DFT results

At the PBEsol on HSE06 geometries level, an oxygen divacancy in theta-Al₂O₃ (charge +1, spin 1/2, on the O site with 3 Al at a mean 1.83 Å and the O site with 3 Al at a mean 1.79 Å, about C1 symmetry, nucleus: Al with 5 O at 1.83 to 1.96 Å, 3.23 Å from the atom with the most spin) (remark: this charge is never the stable one) shows an aluminum-27 nuclear quadrupole coupling eQV_zz/h of 6.99 MHz and an integrated spin magnetization in the atom's Voronoi volume of 0.051 electrons.